{"formula": "trigonal intermetallic HgBi2(10-10)", "sg": "P-3m1", "case": "slab thickness = 7.8 Å", "xc": "LDA", "remark": "doubtful", "density of states N(E) averaged over approximately EF ± 0.2 eV [states/eV per atom]": 0.489}
{"formula": "tetragonal PdCo2Ge2 (palladium cobalt germanide)", "sg": "P4/mbm", "case": "(100)-oriented surface, slab thickness = 6.8 Å", "xc": "HSE06", "density of states N(E) averaged over approximately EF ± 0.2 eV [states/eV per atom]": 0.259, "electron spin polarization in an energy window around EF [%]": -6.56, "maximum atom-resolved spin moment [μ_B]": 1.905}
{"formula": "tetragonal intermetallic SrSc4Ni5(110)", "sg": "P4/mmm", "case": "slab thickness = 6.8 Å", "xc": "r²SCAN", "density of states N(E) averaged over approximately EF ± 0.2 eV [states/eV per atom]": 0.625}
{"formula": "tetragonal intermetallic Mn5ZnGa2(100)", "sg": "I4/mmm", "case": "slab thickness = 9.4 Å", "xc": "HSE06", "density of states N(E) averaged over approximately EF ± 0.2 eV [states/eV per atom]": 0.332, "electron spin polarization in an energy window around EF [%]": -28.98, "maximum atom-resolved spin moment [μ_B]": 3.977}